When one excess Hf atom in hydrogenated a-SiN at 20 at.% H (in charge state +1, EF = (E_VBM + E_CBM)/2, averaged over the most favourable site per cell) is calculated with DFT-r2SCAN (remark: not checked against measurements; the glass is a bond-switching model; charge or spin leaves the guest in some cells; the glass settled further in some cells), the solution energy referenced to bulk Hf is 0.72 eV and the incorporation energy relative to an isolated Hf atom is -5.64 eV. We ran DFT-HSE06 on V_O near the interface of orthorhombic Hf0.5Zr0.5O2 with its (100) face on amorphous Al2O3 (distance from interface 1 into o-Hf0.5Zr0.5O2: 3.3 Å, site bonded to 1 hafnium and 2 zirconium atoms) (remark: one site in one model; this method missed its lab check) and found that its vertical transition level εv(+1 → 0) above the orthorhombic Hf0.5Zr0.5O2 valence band maximum is 5.20 eV, its relaxation energy after the vertical transition from charge +1 to 0 is 0.92 eV, its vertical transition level εv(0 → +1) above the orthorhombic Hf0.5Zr0.5O2 valence band maximum is 3.29 eV, its relaxation energy after the vertical transition from charge 0 to +1 is 0.99 eV and its configuration coordinate displacement ΔQ for the +1/0 transition is 3.3 amu^½ Å. We ran DFT-r2SCAN on Mn replacing Si at the coincidence-lattice interface between Si-terminated CoSi2(111) and Ta-terminated TaN(0001) in the WC structure (area per solute 0.86 nm², supercell with 7:12 surface cells, rotation angle 10.9°, in-plane strains in TaN of -2.2% and -2.2%) (remark: not checked against measurements; an idealized interface, with no sites tried inside the TaN) and found that its energy change on moving the solute from a substitutional site in bulk CoSi2 to the most stable segregation site is -0.36 eV. When the reaction N-SiCl3* + NH2 → N-SiCl2(NH2)* + Cl (ligand's substitution by a radical; following N-H* + SiCl4 → N-SiCl3* + HCl; the grafted Si is bonded to one NH of the surface) on β-Si3N4(0001) terminated with 6.0 NH2 and 6.0 NH groups per nm² (A = 1.50 nm² per surface cell) is calculated with r2SCAN+rVV10, the length of the newly formed Si-N bond in the product is 1.70 Å. When monolayer NbOFCl (NbOI2 type, ordered Cl/F bridges, metals paired across the chlorine bridges) (antipolar ordering by rows (alternate rows reversed), polar-phase lattice) is calculated with DFT-r2SCAN (remark: not checked against measurements), the E_rel (reference: polar structure) is -11.90 meV per 8-atom cell. We ran PW6B95-D3(BJ)//ωB97X-D3(BJ) on the gas-phase abstraction InF3 + GeH3 → InF2 + GeH3F and found that its enthalpy change of the reaction at 298 K is -114.3 kJ/mol. We ran DFT-HSE06 on a Se substitutional on P (Se_P) in c-boron phosphide (remark: a further charge may be stable; this method missed its lab check) and found that its most positive stable charge state is 1 e and its lowest value of q among the stable charge states is 0.00 e. When Hf0.5Zr0.5O2 in the tetragonal P42/nmc structure with La replacing 12.5% of the cations and F replacing 6.25% of the anions (zero external stress, random alloy modelled by one Hf14Zr14La4O60F4 SQS) is calculated with DFT (LDA) (remark: not checked against measurements; the tetragonal cell is distorted, and is tetragonal only on average), the mean electronic dielectric constant is 5.13. We ran r2SCAN ΔSCF on a N–Mg defect pair (N_O–Mg_Al) in sapphire (alumina) (charge +2, atom: Mg with 5 O at 1.87 to 2.13 Å and 1 N at 2.13 Å, part of the defect) (remark: such values missed their lab check, which had only other elements; the frozen core may make Mg's shifts 10 to 20% too large) and found that its Mg 2p core-level binding energy shift relative to substitutional Mg on the Al site in charge state -1 is 1.80 eV, its Mg 2p initial-state CLS vs. Mg_Al (q = -1) is 1.83 eV and its final-state contribution to the Mg 2p core-level shift relative to Mg on the Al site in charge state -1 is -0.03 eV. We ran RPBE on rescaled rev-vdW-DF2 geometries on substitutional Ge at the Si site 5.4 Å below the Sc-terminated ScSi(010) surface (lattice parameters c < a < b) (remark: the same calculation in rev-vdW-DF2 missed its lab check on pure metals; run without spin, though it may be magnetic) and found that its formation energy of substitutional Ge on the Si site (referenced to the elemental solids) is 0.09 eV. When a Zn atom (bonded to 6 O at 1.93 to 2.41 Å) in amorphous Ga-Zn oxide (Ga:Zn = 5:1) (defect-free, quenched sample 3) is calculated with LAK on r2SCAN geometries (remark: such values missed their lab check; a learned potential made the glass), the C_Q(⁶⁷Zn) is -22.7 MHz. When N on O's site next to N on O's site in InGaZnO4 (P2/m) (Ga and Zn ordered in rows, charge +1, spin 1/2, on the O site with 2 Ga and 2 Zn at a mean 1.99 Å and the O site with 2 Ga and 2 Zn at a mean 1.99 Å, about C2h symmetry, nucleus: O with 2 Ga at 1.88 to 2.16 Å and 2 Zn at 1.97 to 1.99 Å, 3.32 Å from the atom with the most spin, mean of 4 alike) is calculated with r2SCAN on HSE06 geometries (remark: the sign means little, as η is near 1), the ¹⁷O CQ is 2.50 MHz. When the Mn-F pair (Mn on Co's site and F off-centre on a vacant Co site) in Co (Fm-3m) (108-site supercell, 3.76 Å apart, on lattice sites 4.30 Å apart, sharing 2 host neighbours, F beside 4 Co) is calculated with DFT-r2SCAN, the change in relaxation volume upon pair formation is 0.1 Å^3, the maximum host-atom displacement is 0.08 Å, the net Bader charge of manganese is 0.50 e, the closest Mn-Co contact is 2.52 Å, the off-center displacement of Mn is 0.01 Å and the net Bader charge of fluorine is -0.75 e. When an O substitutional on As (O_As) in GaAs (gallium arsenide) (overall spin moment 1 μB when the defect charge is 0, 0 μB when it is -1) is calculated with DFT-HSE06 (remark: one charge is never the lowest (negative U); such values missed their lab check), the reorganization energy in charge state -1, from the optimized geometry of charge state 0 is 0.52 eV. When a W substitutional on Ge (W_Ge) in rutile germanium dioxide (P42/mnm) (overall spin moment 1 μB when the defect charge is +1, 2 μB when it is 0) is calculated with HISS + one-dimensional multiphonon theory with HSE06 coupling (remark: other routes probably dominate; depends on where the coupling is taken; such values missed their lab check badly, and real capture can be far faster), the direct multiphonon electron capture cross-section at 300 K, charge state +1 is 1.7e-18 cm². We ran DFT-PBEsol on Pca21-phase HfO2 with strontium on 3.12% of its cation sites, 1.56% of its O sites vacant to compensate and a further 3.12% vacant without compensation (unstressed, one Hf31SrO61 SQS, uniform polarization inversion, polar → tetragonal → reversed polar) (remark: not checked against measurements) and found that its barrier height for polarization switching is 64.9 meV per formula unit, its E_reversed − E_initial (dopants fixed in place) is 38.2 meV per formula unit and its Ps = ΔP/2 along the c axis is 49.1 μC/cm². We ran r2SCAN+rVV10 on r2SCAN geometries on the recoil ejection of MoCl from the surface of Cl-modified Mo(100) (2.5 Cl nm⁻² added to the bare surface) (kick along the outward normal to the group MoCl as a whole with ligands that it shared with its neighbours, which has 9 Mo-Mo and 1 Cl-Mo bonds to the surface and whose Mo lies 2.12 Å below the highest atom, 0.79 nm² cell at 0 K) (remark: the same calculation in r2SCAN missed its lab check on differences between elements' cohesive energies) and found that its unrelaxed removal energy of neutral MoCl (all atoms fixed) is 8.00 eV. When the ligand transfer F* + SiBr(CH3)3 → Br* + SiF(CH3)3, which hands Br to a top La atom (originally bonded to 9 F) on LaF3(0001) (1.33 nm² cell) is calculated with ωB97M-V//r2SCAN+rVV10 (remark: not checked against measurements; includes a rearrangement after desorption), the desorption energy of the product molecule is -0.31 eV. When a vacant O site with F introduced at the defect near the boundary between HfO2 and (001)-oriented Si (6.5 Å from the upper (001) face of Si, interface 1, into amorphous HfO2) is calculated with DFT-r2SCAN (remark: one site in one model; not checked against measurements), the dissociation energy for release of a free F atom, defect charge q = +1 in both initial and final states is 6.91 eV and the dissociation energy to release a free F atom with the Fermi level at the CBM of Si (positive if bound) is 6.91 eV. When an O atom (bonded to 3 Ga; 3.34 Å from the defect) at interstitial H (charge -1; as a hydroxyl; nearest metals Ga at 2.4 Å, Ga at 2.6 Å, Ga at 2.6 Å, Ga at 2.7 Å and Ga at 2.8 Å) in non-crystalline Ga2O3 is calculated with DFT-r2SCAN (remark: not checked against measurements; a learned potential made the glass; metals trap two of the electrons; includes a lasting rearrangement of the glass; without the cell's charged background, about 0.2 eV higher per unit of positive charge; with the core hole its sign may differ), the O 1s binding energy shift in the initial-state approximation, relative to the O mean in the pristine film is 0.15 eV and the O 1s BE shift (initial state only, same atom, defective minus pristine) is -0.34 eV. When gaseous AlCl2 (name: aluminium dichloride) is calculated with binary-encounter-Bethe (BEB) theory on Hartree-Fock orbitals with an ωB97M-V threshold (remark: this method missed its lab check), the total electron ionization (EI) cross-section maximum is 9.18 Å². We ran transition-state theory on HSE06-D3(BJ)//r2SCAN+rVV10 on the etch step (*O)SiF3 + H2O(g) → *OH + SiF3(OH)(g) (H2O breaking the last Si-O back bond; once the site has reacted with 1 HF) on α-quartz SiO2(0001) with 9.7 F per nm² (1.44 nm² cell) (remark: r2SCAN+rVV10 missed its lab check on barriers) and found that its base-10 logarithm of the reaction rate in s⁻¹ per unoccupied site, starting from the gaseous reactant at 1 Torr and 25 °C is -13.1, its base-10 logarithm of the reaction rate in s⁻¹ per unoccupied site, starting from the gaseous reactant at 1 Torr and 250 °C is -6.9, its base-10 logarithm of the reaction rate in s⁻¹ per unoccupied site, starting from the gaseous reactant at 1 Torr and 600 °C is -3.4, its base-10 logarithm of the first-order rate constant in s⁻¹ for reaction of the adsorbed reactant at 25 °C is -7.2 and its base-10 logarithm of the first-order rate constant in s⁻¹ for reaction of the adsorbed reactant at 250 °C is 0.5. We ran DFT-r2SCAN on a regular Si-O bond near the interface of amorphous SiO2 on β-Ga2O3(-201) (1.7 Å into the amorphous SiO2 from interface 1, total charge 0, reaction: Si-O + H2 → Si-H + H-O) (remark: one path at one site in one model; the bonds that change differ from those named; an end point may not be fully relaxed; more than one step, with one saddle converged; not checked against measurements) and found that its backward barrier is 1.57 eV. We ran LAK on r2SCAN geometries on a Zn atom (bonded to 3 O and 1 H; to 4 O without the defect; 1.78 Å from the defect) at an O vacancy holding one H (charge -1; as H on metal; the missing O was bonded to 4 Zn; nearest metals Zn at 1.9 Å, Zn at 1.9 Å, Zn at 2.0 Å, Zn at 2.5 Å and In at 3.0 Å) in amorphous In-Zn oxide (In:Zn = 1:5) (remark: such values missed their lab check; a learned potential made the glass; it may ionize in a larger cell; metals trap two of the electrons, and in HSE06 such forms are almost never as stable as charge +1) and found that its C_Q(⁶⁷Zn) is 23.1 MHz.